## 1T-HfSe2 (P-3m1), +0.8% uniaxial strain along [11-20]
PBE+D3(BJ) results
lattice constant a: 3.716 Å
c: 6.073 Å
density: 7.655 g/cm3
nearest-neighbor distance averaged over all atoms: 2.664 Å
min. Hf–1NN distance: 2.664 Å
distance from Hf to its farthest first-shell neighbor: 2.671 Å
experiment: unstrained HfSe2 (P-3m1): a = 3.75, c = 6.16 Å (X-ray diffraction), density 7.46 g/cm³